Simulation summary

Q: What does collision-limit rate theory on PW6B95-D3(BJ)//ωB97X-D3(BJ) give for the gas-phase proton-transfer reaction Sc(CH3O)2Cl + CH3OH → Sc(CH3O)3 + HCl (remark: the same calculation in ωB97M-V missed its lab check on rates; no saddle was found, and the real rate may be far lower)?
A: The upper bound on log10(k∞/cm³ molecule⁻¹ s⁻¹) at 100 °C is -16.3, the upper bound on log10(k∞/cm³ molecule⁻¹ s⁻¹) at 200 °C is -15.0, the upper bound on log10(k∞/cm³ molecule⁻¹ s⁻¹) at 300 °C is -14.1 and the upper bound on log10(k∞/cm³ molecule⁻¹ s⁻¹) at 400 °C is -13.5.

Task: estimate the collision-limit rate theory on r2SCAN-D4//ωB97X-D3(BJ) result for the gas-phase formation of Rh(CH3)(CO)2 and Ga(CH3)2Cl from RhCl(CO)2 and Ga(CH3)3 via ligand exchange (remark: not checked against measurements; no saddle was found, and the real rate may be far lower; the pair may be trapped as a complex).
Answer: upper bound on log10(k∞/cm³ molecule⁻¹ s⁻¹) at 100 °C -9.6, upper bound on log10(k∞/cm³ molecule⁻¹ s⁻¹) at 200 °C -9.5, upper bound on log10(k∞/cm³ molecule⁻¹ s⁻¹) at 300 °C -9.5 and upper bound on log10(k∞/cm³ molecule⁻¹ s⁻¹) at 400 °C -9.5